Simulation summary

With MACE-MPA-0 (machine-learned potential), we obtain for NbVRe2 (Fm-3m) a lowest optical phonon at the zone centre (negative if imaginary) of 180.0 cm⁻¹.
With GGA-PBEsol, we obtain for orthorhombic Cd3SSe2 (Cmc21, no. 36) a lowest optical phonon at the zone centre (negative if imaginary) of 35.37 cm⁻¹, a mean lattice thermal conductivity at 300 K of 7.278 W/(m K) and a mean lattice thermal conductivity at 300 K with a single isotope of each element of 7.457 W/(m K).
Calculations on rhombohedral Al3PdZr2 (R-3m, no. 166) (+3% uniaxial strain along [1-100], other dimensions held) with PET-OMat-S (machine-learned potential) yield a lowest optical phonon at the zone centre (negative if imaginary) of 109.9 cm⁻¹.
Calculations on HfTiCN (R3m) (at 7.5 GPa) with HSE06 hybrid DFT yield a lowest optical phonon at the zone centre (negative if imaginary) of 192.3 cm⁻¹.
With PET-OMat-S (machine-learned potential), we obtain for full-Heusler Co2MnSi (+0.5% biaxial strain in the (001) plane) a lowest optical phonon at the zone centre (negative if imaginary) of 237.9 cm⁻¹.
Calculations on monoclinic GaIn3Se3S (Cm, no. 8) (at 6 GPa) with r2SCAN+D3(BJ) yield a lowest optical phonon at the zone centre (negative if imaginary) of 44.58 cm⁻¹.
With r2SCAN meta-GGA, we obtain for trigonal Pb5SnS6 (P-31m, no. 162) a lowest optical phonon at the zone centre (negative if imaginary) of -111.7 cm⁻¹.
With rVV10, we obtain for trigonal Mn3LiS4F2 (P-3m1, no. 164) a lowest optical phonon at the zone centre (negative if imaginary) of 29.91 cm⁻¹.